First-principles data

crystal  space group  case  theory  remark  isotropic ⁶⁹Ga hyperfine coupling a [MHz]  axial ⁶⁹Ga hyperfine coupling b (A∥ = a + 2b) [MHz]
monoclinic Ga₂O₃  -  Re atom occupying a Ga lattice site, charge +1, spin 3/2, on the Ga site with 6 O at a mean 2.00 Å, about Cs symmetry, nucleus: Ga with 6 O at 1.91 to 2.13 Å, 3.11 Å from the atom with the most spin, mean of 2 alike  r2SCAN on HSE06 geometries  the isotropic part lacks core polarization; in a test radical the isotropic part was over 25% off the all-electron value  58.1  1.27
wurtzite GaN  #186  Ca–Mn defect pair (Ca_Ga–Mn_Ga), charge +1, spin 1, about Cs symmetry, nucleus: Ga with 4 N at 1.93 to 2.07 Å, 3.17 Å from the atom with the most spin  DD-PBE0 on HSE06 geometries  the isotropic part lacks core polarization  22.8  1.62
zinc-blende GaAs  F-43m  Se on As's site next to a vacancy of Ga, charge 0, spin 1, about Cs symmetry, nucleus: Ga with 4 As at 2.46 to 2.48 Å, 4.52 Å from the atom with the most spin, mean of 2 alike  PBEsol on HSE06 geometries  the ground state is unsure; the isotropic part lacks core polarization  17.4  3.50